First-principles data

[r2SCAN+rVV10, for its lowest face] Sc4Sb3Te (space group Cmmm): surface energy = 0.67 J/m^2, electron work function = 3.87 eV
[r2SCAN+rVV10] RhAl31Sb8As24 (space group No. 160): atomic volume = 24 Å3/atom
[hybrid DFT (HSE06)] PbY2Te4 (space group P2/m): theoretical E_g (direct) = 1.75 eV, theoretical band gap with SOC = 1.32 eV
[the study of adsorption in HSE06 (starting from r2SCAN's structures)] Ta2MoRe intermetallic (space group No. 225), (110)-oriented surface: HSE06-calculated hydrogen adsorption energy ΔE_H = -1.164 eV
[G0W0 from r2SCAN (with r2SCAN's spin-orbit coupling added)] cesium hafnium selenide (Cs4HfSe4) (space group No. 121): theoretical spin-orbit-corrected G0W0 minimum direct gap = 4.60 eV, theoretical energy of the minimum direct gap above E_g in G₀W₀ with SO coupling = 0.08 eV
[r2SCAN+U+rVV10] orthorhombic bismuth chromite: theoretical density = 8.88 g/cm^3, energy relative to competing phases = 1 meV/atom [experimental value: BiCrO3 (perovskite, C2/c): density 8.715 g/cm³ (from unit-cell volume)]
[DFT (r2SCAN)] holmium stannate pyrochlore: theoretical density = 8.11 g/cm^3, energy relative to competing phases = -57 meV/atom
[DFT (r2SCAN)] Mo2AlGe3 (space group P1): ΔE_ads(H2O) at the r²SCAN level = -0.86 eV, ΔE_ads(NH3) at the r²SCAN level = -1.28 eV, ΔE_ad(H2O) − ΔE_ad(NH3) from DFT with r²SCAN = 0.416 eV
[hybrid DFT (HSE06)] potassium hafnium oxide (K2Hf2O5) (space group No. 52): theoretical band gap E_g = 6.1 eV
[the study of a defect (r2SCAN, against HSE06's band edges, with one trapped carrier's self-interaction removed)] magnesium beryllium sulfide (MgBe2S3) (space group No. 9), Te_{S}: defect formation energy E_f (E_F at midgap, most favorable chemical potentials) = 0.63 eV
[DFT-LDA] SrPd5 intermetallic (space group No. 191): net magnetic moment μ = 0.0 μB/atom
[HSEsol] bismuth nickel tantalum oxide (Bi12NiTa3O28) (space group No. 1): theoretical band gap E_g = 1.0 eV